DFT results

Crystal  Space group  Case  Functional  Remark  E_form [eV per atom]  measured
trigonal TaSiGe  P3_112  -  HSE06  -  -0.4  -
orthorhombic SrPd6Bi  Cmmm  -  SevenNet-l3i5 (machine-learned potential)  -  -0.3  -
In5Al2P5As2  Imm2  -  SevenNet-0+D3(BJ) (machine-learned potential)  -  -0.3  -
tetragonal MgScIn6  P4/mmm  -  HSE06  doubtful: it includes the strain energy of another functional's geometry  -0.2  -
rhombohedral Ga5Al2P3Sb4  R3m  -  LDA  doubtful: it includes the strain energy of another functional's geometry  -0.2  -
trigonal LaAuCdAs2  P3m1  -  rSCAN  doubtful: it includes the strain energy of another functional's geometry  -0.8  -
monoclinic FeCoPd4Cu10  C2/m  -  HSE06  doubtful: it includes the strain energy of another functional's geometry  0.0  -
Pd5Sn  C2/m  -  PBEsol  -  -0.4  -
orthorhombic GeO2 (germanium(IV) oxide)  Pbca  -  MACE-MPA-0 (machine-learned potential)  -  -1.7  GeO2 (phase not stated): formation enthalpy -536.8 kJ/mol (298 K)
SrCaBi6  Cmmm  Cmmm order  r2SCAN  doubtful: it includes the strain energy of another functional's geometry  -0.4  -
tetragonal Y2In2Ge2N  I4/mmm  -  r2SCAN  -  -0.5  -
K2Na2CuPdS4  Cm  -  HSE06  doubtful: it includes the strain energy of another functional's geometry  -0.9  -
In2Ga2As3Sb  Cm  -  PBEsol  -  -0.2  -
tetragonal Hg4SSeTe2  I-4  -  PBEsol+D3  doubtful: it includes the strain energy of another functional's geometry  -0.2  -
orthorhombic Hf2ZrNi4Si4  Immm  -  optB88-vdW  doubtful: it includes the strain energy of another functional's geometry  -0.8  -
Y4RuNi3  I4/mmm  -  SevenNet-l3i5 (machine-learned potential)  -  -0.4  -
Hf6ZrTiAs2  P4/mmm  -  HSE06  -  0.1  -
tetragonal PbGeSi4N8  I-4  -  rSCAN  -  -0.6  -
Au2HgSiS2Se2  Fmm2  -  PBEsol  -  -0.2  -
cubic NbFe3Te4  P-43m  -  PBEsol  -  0.1  -
rhombohedral Cd4ZnSeTe4  R3m  -  r2SCAN  -  -0.6  -
orthorhombic Ag2Sn  Cmcm  -  PBEsol  -  0.0  -
orthorhombic Ba4MnCuSi6  Fmm2  -  HSE06  not the ground state  -0.4  -
tetragonal ScHfP  P4/nmm  -  PET-OMAD-S (machine-learned potential)  -  -1.0  -
rhombohedral Zr3WSe6  R-3  -  LDA  doubtful: it includes the strain energy of another functional's geometry  -1.1  -
rhombohedral ScCu3AlO6  R3m  -  MACE-MPA-0 (machine-learned potential)  -  -1.8  -
tetragonal K3AsS4 (potassium tetrathioarsenate)  I-42m  -  LAK  doubtful: it includes the strain energy of another functional's geometry  -1.0  -
SrMoAsO2  P4/mmm  -  SOGGA  -  -1.4  -
tetragonal Y2TaNbSn2  P-4m2  -  PET-MAD-S 1.6 (machine-learned potential)  -  -0.5  -
trigonal TaWSi3C5  P3m1  -  PET-OMat-S (machine-learned potential)  -  0.0  -
tetragonal SrLiTeF  P4/nmm  -  PBEsol  -  -2.3  -
orthorhombic BeMg2SeTe2  Imm2  -  PBEsol  -  -0.7  -